Calculated properties

- Pd6NiCu (C2/m): BEEF-vdW mean density of states in a window of roughly ±0.4 eV centred on E_F 1.400 states/eV per atom, near-E_F spin polarization -31.70 %, max. atomic spin moment m_s 0.911 μ_B
- Sc5Si3 (P63/mcm): PBEsol mean density of states in a window of roughly ±0.4 eV centred on E_F 0.697 states/eV per atom
- Ag2SnSiTe4 (Fmm2), neutral missing tellurium atom (site 1 of 2), 32-atom supercell: PBEsol mean density of states in a window of roughly ±0.4 eV centred on E_F 0.085 states/eV per atom
- La2Au3AgAl4 (P-4m2), neutral silver-on-gold antisite (5-fold site), 30-atom supercell: PBEsol mean density of states in a window of roughly ±0.4 eV centred on E_F 0.555 states/eV per atom
- Zr2Cu2Zn (P4/mbm), lithium on the zinc site, substituted fraction x = 1/6: r2SCAN mean density of states in a window of roughly ±0.4 eV centred on E_F 0.852 states/eV per atom
- CaMnFeSi2 (I-4m2): LDA mean density of states in a window of roughly ±0.4 eV centred on E_F 0.625 states/eV per atom, near-E_F spin polarization -27.98 %, max. atomic spin moment m_s 2.433 μ_B
- Mn2Ni3Si (P63/mmc), aluminum on the silicon site, substituted fraction x = 1/6: HSE06 mean density of states in a window of roughly ±0.4 eV centred on E_F 0.327 states/eV per atom, near-E_F spin polarization -0.32 %, total spin moment per cell 55.97 μ_B, max. atomic spin moment m_s 4.235 μ_B
- HfNb2WC3 (R3m): MS0 mean density of states in a window of roughly ±0.4 eV centred on E_F 0.347 states/eV per atom
- V3CrMn (C2/c): PBEsol mean density of states in a window of roughly ±0.4 eV centred on E_F 0.773 states/eV per atom
- Rh3Pt5 (C2), neutral missing rhodium atom (next to 8 Pt and 4 Rh), 32-atom supercell: r2SCAN mean density of states in a window of roughly ±0.4 eV centred on E_F 1.457 states/eV per atom
- CaMg14Hf (P-6m2), neutral missing magnesium atom (next to 2 Hf and 10 Mg), 32-atom supercell: r2SCAN mean density of states in a window of roughly ±0.4 eV centred on E_F 0.537 states/eV per atom
- FeZn2Al4Ga2 (Amm2): HSE06 mean density of states in a window of roughly ±0.4 eV centred on E_F 0.286 states/eV per atom
- BaZnCdGa2 (C2): HSE06 mean density of states in a window of roughly ±0.4 eV centred on E_F 0.378 states/eV per atom
- Hf4BiAsP2 (P-6m2), tantalum on the hafnium site (3-fold site), substituted fraction x = 1/16: rMS-RPBEl mean density of states in a window of roughly ±0.4 eV centred on E_F 0.251 states/eV per atom
- Bi4As3 (R-3m), neutral missing bismuth atom (6-fold site), 28-atom supercell: PBEsol mean density of states in a window of roughly ±0.4 eV centred on E_F 0.472 states/eV per atom
- Ni3Cu3Al2 (R3m), neutral aluminum-on-copper antisite (next to 4 Al, 1 Cu and 3 Ni), 32-atom supercell: r2SCAN mean density of states in a window of roughly ±0.4 eV centred on E_F 0.482 states/eV per atom
- AuAgPd2In2 (Cm): r2SCAN mean density of states in a window of roughly ±0.4 eV centred on E_F 0.337 states/eV per atom
- Sc4ZnS2 (P21/m), nitrogen on the sulfur site, substituted fraction x = 1/8: r2SCAN mean density of states in a window of roughly ±0.4 eV centred on E_F 0.577 states/eV per atom
- Au4InSn2 (Pbam), mercury on the indium site, substituted fraction x = 1/4: r²SCAN+rVV10 (remark: doubtful) mean density of states in a window of roughly ±0.4 eV centred on E_F 0.285 states/eV per atom
- Yb2CdS4 (I41/amd), silver on the cadmium site, substituted fraction x = 1/4: r2SCAN mean density of states in a window of roughly ±0.4 eV centred on E_F 2.997 states/eV per atom
- Sc3GeS2 (P-3m1): HISS mean density of states in a window of roughly ±0.4 eV centred on E_F 0.266 states/eV per atom
- Ag2ZnSiSe2Te2 (Fmm2): PBEsol mean density of states in a window of roughly ±0.4 eV centred on E_F 0.091 states/eV per atom
- Ru2Ni6Si3Ge (Pm): PBEsol mean density of states in a window of roughly ±0.4 eV centred on E_F 0.608 states/eV per atom, mixing energy relative to RuNi3Ge2 and RuNi3Si2 in the Pmc21 structure -5.274 meV per atom
- CoRh2Se4 (Fd-3m): HSE03 mean density of states in a window of roughly ±0.4 eV centred on E_F 0.551 states/eV per atom